According to rev-vdW-DF2//r2SCAN+rVV10, the reaction NiCp2 → Ni(C5H5)* + C5H5* (NiCp2 = bis(cyclopentadienyl)nickel) on bare TiN(100) slab (1.16 nm² cell) (remark: not checked against measurements) has a reaction energy (from the separated reactants to the adsorbed products) of -3.05 eV.
At the r2SCAN+rVV10 level, a full inhibitor layer of (tert-butyl)(dimethylamino)dimethylsilane (bound by SiMe2(tBu)(NMe2) → SiC8H20N* + ½ H2) on bare Ru(0001) (1.57 nm² cell, 1.9 molecules per nm²) (remark: this method missed its lab check on layers' densities and losses) shows a mean reaction energy per molecule of -1.46 eV.
At the r2SCAN+rVV10 level, Hf(NO3)4 adsorbed on a full inhibitor layer of butanethiol (bound by BuSH + OH* → C4H9S* + H2O; 3.3 per nm²) on amorphous HfO<sub>2</sub> with 6.7 OH per 100 Å² of surface (1.19 nm² cell) (remark: not checked against measurements; includes a rearrangement of the surface; one patch of a glass that a learned potential made) shows a molecular adsorption energy (negative if bound) of -1.41 eV.
According to transition-state theory on optB88-vdW//r2SCAN+rVV10, Mo(CO)6 adsorbed on Si<sub>0.5</sub>Ge<sub>0.5</sub>(100):OH,H with OH on Si and H on Ge in each dimer, alternating sides along the row (1.22 nm² cell) (remark: not checked against measurements; one random arrangement of the alloy) has a Arrhenius activation energy of molecular desorption (250 °C) of 0.59 eV, a log10 of the rate constant of molecular desorption in s⁻¹ (150 °C) of 9.9, a log10 of the rate constant of molecular desorption in s⁻¹ (250 °C) of 11.3, a log10 of the rate constant of molecular desorption in s⁻¹ (350 °C) of 12.2 and a log10 of the rate constant of molecular desorption in s⁻¹ (450 °C) of 12.8.
According to transition-state theory on HSE06-D3(BJ)//r2SCAN+rVV10, the reaction O-H* + Ni(dmap)2 → O-Ni(dmap)* + Hdmap (Ni(dmap)2 = bis(1-dimethylamino-2-propoxo)nickel) on methylated amorphous SiO2 (a model of SiOCH), with 2.8 Si-CH3 and 1.4 OH per nm² (1.45 nm² cell, gas at 10 Pa) (remark: r2SCAN+rVV10 missed its lab check on sticking probabilities; a lower path may exist; a spin crossing wasn't calculated; one patch of a glass that a learned potential made; the slab may have a lower form) has a log10 of the net rate per site in s⁻¹, ignoring competing reactions (150 °C) of 4.2, a log10 of the net rate per site in s⁻¹, ignoring competing reactions (250 °C) of 4.2, a log10 of the net rate per site in s⁻¹, ignoring competing reactions (350 °C) of 4.1 and a log10 of the net rate per site in s⁻¹, ignoring competing reactions (450 °C) of 4.1.
According to transition-state theory on optB88-vdW//r2SCAN+rVV10, the reaction HfCp(NMe2)3 → Hf(C5H5)(NMe2)2* + NMe2* (HfCp(NMe2)3 = (cyclopentadienyl)tris(dimethylamido)hafnium) at a full inhibitor layer of butanethiol (bound by BuSH → C4H9S* + ½ H2; 6.1 per nm²), less one molecule per cell, on clean (110) surface of tungsten (1.48 nm² cell, gas at 10 Pa) (remark: not checked against measurements; from a constrained structure, not a true saddle; the reference layer relaxed to a lower form; with estimated vibrations) has a log10 of the rate constant of the reaction from the adsorbed state in s⁻¹ (250 °C) of -48.8.
At the transition-state theory on rev-vdW-DF2//r2SCAN+rVV10 level, the reaction [C9H21NO3Si]H* + Hf(NMe2)4 → [C9H21NO3Si]Hf(NMe2)3* + HNMe2 (Hf(NMe2)4 = tetrakis(dimethylamido)hafnium) at a full inhibitor layer of (3-aminopropyl)triethoxysilane (bound by APTES → SiC9H22NO3* + H*; 1.7 per nm²) on amorphous Si3N4 with 4.3 NH2 and 4.3 NH per nm² (1.16 nm² cell, gas at 10 Pa) (remark: not checked against measurements; an unconfirmed saddle; its edge-sharing tetrahedra may be unusually reactive; one patch of a glass that a learned potential made; the reference layer relaxed to a lower form; the slab has a lower form; with estimated vibrations) shows a Arrhenius activation energy of the reaction from the adsorbed state (250 °C) of 0.93 eV, a log10 of the rate constant of the reaction from the adsorbed state in s⁻¹ (250 °C) of 4.1, a log10 of the reverse rate constant in s⁻¹ (250 °C) of 10.0 and a log10 of the reaction probability per collision (250 °C) of -13.5.
At the r2SCAN+rVV10 level, the reaction [C5H4N]H* + MoCl5 → [C5H4N]MoCl4* + HCl at a full inhibitor layer of pyridine (bound by pyridine → C5H4N* + H*; 2.0 per nm²) on amorphous MoO<sub>3</sub> with 4.1 × 10¹⁴ OH/cm² (model of Mo native oxide) (1.46 nm² cell) (remark: not checked against measurements; a structure isn't fully relaxed; its electronic state is in doubt; may be too low, as electrons probably enter the slab's coarsely sampled conduction band; one patch of a glass that a learned potential made) shows a reaction energy (from the separated reactants to the adsorbed products) of -1.28 eV.